Calculated properties

When TiW (Pm-3m) is calculated with vdW-DF-cx (remark: doubtful: it includes the strain energy of another functional's geometry), the alloy formation energy referenced to the Im-3m phases of tungsten and titanium is 13.96 meV/atom.